DFT results

Task: estimate the PBEsol on rescaled r2SCAN geometries result for an additional He atom in a-Ta4N5 (in one cell, at the most stable site, with nearby atoms N 2.29, N 2.32, N 2.42, N 2.46, N 2.48, N 2.49, Ta 2.63, Ta 2.67, Ta 2.79, Ta 2.81, Ta 3.10, Ta 3.23, Ta 3.23 Å away, without zero-point energy) (remark: not checked against measurements; a cell of the glass isn't fully settled; a learned potential made the glass).
Answer: solution energy at the most stable site per atom, from He gas 0.82 eV

Task: estimate the r2SCAN meta-GGA result for an additional Br atom in a-Ta36Si14N50 (in one cell, at the most stable site, with nearby atoms Ta 2.63, Si 2.69, N 2.70, N 2.72, N 2.80, N 2.81, Ta 2.84, Ta 2.87, N 2.88, N 2.93, Ta 3.09 Å away, without zero-point energy) (remark: not checked against measurements; the glass itself settled at a site, which makes this unsure; a learned potential made the glass).
Answer: dissolution energy per atom from gaseous Br2 at the most stable site 0.92 eV

Q: What does r2SCAN meta-GGA give for an additional Cl atom in a-Ru80P20 (in one cell, at the most stable site, with nearby atoms Ru 2.31, Ru 2.34, Ru 2.38, Ru 2.47, Ru 2.56, Ru 2.79 Å away, without zero-point energy) (remark: not checked against measurements; a most stable site has a host atom moved to another place, and a lower one may have been missed; a learned potential made the glass)?
A: The dissolution energy per atom from gaseous Cl2 at the most stable site is 1.57 eV.

Q: What does PBEsol on rescaled r2SCAN geometries give for an additional O atom in a-Ti38B25N37 (mean over cells, without zero-point energy) (remark: not checked against measurements; a cell of the glass isn't fully settled; a most stable site has a host atom moved to another place, and a lower one may have been missed; a site's energy may be too low, if the glass itself settled; a learned potential made the glass)?
A: The lowest site solution energy per atom referenced to gaseous O2 in its triplet state is -4.56 eV.

Q: What does RPBE on rescaled r2SCAN geometries give for an extra Cl atom in amorphous TiSi (in one cell, at the most stable site, with nearby atoms Ti 2.46, Ti 2.47, Ti 2.51, Ti 2.55, Ti 2.70, Ti 2.83 Å away, without zero-point energy) (remark: not checked against measurements; a site's energy may be too low, if the glass itself settled; a most stable site has a host atom moved to another place, and a lower one may have been missed; a learned potential made the glass)?
A: The dissolution energy per atom from gaseous Cl2 at the most stable site is -0.05 eV.

Task: estimate the PBEsol on rescaled r2SCAN geometries result for an additional F atom in a-W36Si14N50 (in one cell, at the most stable site, with nearby atoms Si 1.62, Si 2.47, N 2.53 Å away, without zero-point energy) (remark: not checked against measurements; the glass itself settled at a site, which makes this unsure; a most stable site has a host atom moved to another place, and a lower one may have been missed; a learned potential made the glass).
Answer: dissolution energy per atom from gaseous F2 at the most stable site -4.17 eV

Task: estimate the RPBE on rescaled r2SCAN geometries result for an additional Br atom in a-Ta2N (in one cell, at the most stable site, with nearby atoms Ta 2.64, Ta 2.66, Ta 2.73, Ta 2.77, Ta 2.90, Ta 3.29, Ta 3.29 Å away, without zero-point energy) (remark: not checked against measurements; a site's energy may be too low, if the glass itself settled; a most stable site has a host atom moved to another place, and a lower one may have been missed; a learned potential made the glass).
Answer: dissolution energy per atom from gaseous Br2 at the most stable site 0.34 eV

Task: estimate the r2SCAN meta-GGA result for an extra B atom in amorphous WSi2 (in one cell, at the most stable site, with nearby atoms Si 1.99, Si 2.03, Si 2.04, Si 2.14, W 2.27, W 2.29 Å away, without zero-point energy) (remark: not checked against measurements; the glass itself settled at a site, which makes this unsure; a learned potential made the glass).
Answer: solution energy per atom at the lowest-energy site, referenced to α-rhombohedral B 0.06 eV

Task: estimate the PBEsol on rescaled r2SCAN geometries result for an additional C atom in a-Ti35Al15N50 (mean over cells, without zero-point energy) (remark: not checked against measurements; a most stable site has a host atom moved to another place, and a lower one may have been missed; a site's energy may be too low, if the glass itself settled; the glass itself settled at a site, which makes this unsure; a learned potential made the glass).
Answer: solution energy per atom at the lowest-energy site, referenced to diamond -0.38 eV

Q: What does r2SCAN meta-GGA give for an extra F atom in amorphous Ru37Ta37N26 (in one cell, at the most stable site, with nearby atoms Ta 2.11, Ta 2.20, Ta 2.23, N 2.31, Ta 2.69 Å away, without zero-point energy) (remark: not checked against measurements; a learned potential made the glass)?
A: The dissolution energy per atom from gaseous F2 at the most stable site is -2.73 eV.

Q: What does r2SCAN meta-GGA give for an additional B atom in a-Ti35Al15N50 (in one cell, at the most stable site, with nearby atoms N 1.44, N 1.46, N 1.53, Ti 2.39, Al 2.41 Å away, without zero-point energy) (remark: not checked against measurements; the glass itself settled at a site, which makes this unsure; a most stable site has a host atom moved to another place, and a lower one may have been missed; a learned potential made the glass)?
A: The solution energy per atom at the lowest-energy site, referenced to α-rhombohedral B is -0.99 eV.

Q: What does RPBE on rescaled r2SCAN geometries give for an extra N atom in amorphous Ru80P20 (in one cell, at the most stable site, with nearby atoms Ru 1.94, Ru 1.97, Ru 2.00, Ru 2.02 Å away, without zero-point energy) (remark: not checked against measurements; a learned potential made the glass)?
A: The dissolution energy per atom from gaseous N2 at the most stable site is 0.77 eV.